Simulation summary

Compound  Space group  Functional  Film extinction coefficient at 365 nm  Refractive index n of the film at 365 nm
Li2Sr2Zn  C2/c  r²SCAN+rVV10, with independent particles  1.69  0.54
Y4SbTe3  Pm-3m  r²SCAN+rVV10, with independent particles  1.16  2.60
TbPd2Cu3  P6/mmm  r²SCAN, with independent particles  2.66  1.71
Y3GaN  Pm-3m  r²SCAN, with independent particles  2.19  1.85
Sc4SbTe3  P63/mmc  r²SCAN, with independent particles  1.48  2.81
B2 IrAl  Pm-3m  r²SCAN, with independent particles  1.93  2.86
SrCu9Zn2  I41/amd  r²SCAN, with independent particles  2.66  1.37
HfAl4C4  P-3m1  r²SCAN, with independent particles  0.46  2.83
Zr3Al4C6  R-3m  r²SCAN, with independent particles  1.31  2.81
Hf2In4C5  R-3m  r²SCAN, with independent particles  1.44  3.21
Ca2InN  Cmcm  r²SCAN+rVV10, with independent particles  2.08  1.99
Y4HfN5  C2/m  r²SCAN, with independent particles  0.93  2.61